Q: What does the Bethe-Salpeter equation (on r2SCAN's bands) give for BiGaO3 (space group Pcca) (gap: HSE06)?
A: The Bethe-Salpeter binding energy E<sub>b</sub> of the first singlet exciton is 0.199 eV and the energy difference ΔE between the first non-dark singlet state and the lowest singlet state is 199 meV.

Task: estimate the the Bethe-Salpeter equation (on r2SCAN's bands) result for rhombohedral Al<sub>3</sub>O<sub>3</sub>N (space group No. 166) (gap: HSE06).
Answer: Bethe-Salpeter binding energy E<sub>b</sub> of the first singlet exciton 0.421 eV, first bright exciton energy above S<sub>1</sub> 36 meV, energy difference ΔE between the first non-dark singlet state and the lowest singlet state 36 meV, total oscillator strength of the lowest bright exciton 1.19 per nm³, f<sub>osc</sub> (first bright exciton, optimal polarization) 1.8 per nm³ and singlet–triplet exchange splitting of the lowest exciton 39.6 meV

Task: estimate the the Bethe-Salpeter equation (on r2SCAN's bands) result for BiV3O9 (space group C2221) (gap: HSE06).
Answer: Bethe-Salpeter binding energy E<sub>b</sub> of the first singlet exciton 1.330 eV, first bright exciton energy above S<sub>1</sub> 385 meV, energy difference ΔE between the first non-dark singlet state and the lowest singlet state 0.000 meV, total oscillator strength of the lowest bright exciton 0.42 per nm³, f<sub>osc</sub> (first bright exciton, optimal polarization) 1.3 per nm³ and singlet–triplet exchange splitting of the lowest exciton 242.1 meV

Q: What does the Bethe-Salpeter equation (on r2SCAN's bands) give for (HNO3)(XeF2) (space group Pnma) (gap: HSE06)?
A: The Bethe-Salpeter binding energy E<sub>b</sub> of the first singlet exciton is 3.378 eV, the first bright exciton energy above S<sub>1</sub> is 1960 meV, the energy difference ΔE between the first non-dark singlet state and the lowest singlet state is 1960 meV, the total oscillator strength of the lowest bright exciton is 0.14 per nm³, the f<sub>osc</sub> (first bright exciton, optimal polarization) is 0.4 per nm³ and the singlet–triplet exchange splitting of the lowest exciton is 543.3 meV.